{"compound": "second transition state in the aqueous cleavage of the Ti-N bond of Ti(OOH)(OH)2-NHTi(OH)3 (a cluster model of titanium nitride in peroxide) by HF with H3O⁺", "system": "3 further explicit waters, etchant at 1 mol/L, its parts already together, a path on which the metal first binds the new group; at this point: Ti-N breaks", "method": "B3LYP-D4/C-PCM", "Ti-N distance (bond to the leaving group) [Å]": 2.953, "magnitude of the imaginary frequency [cm-1]": 67}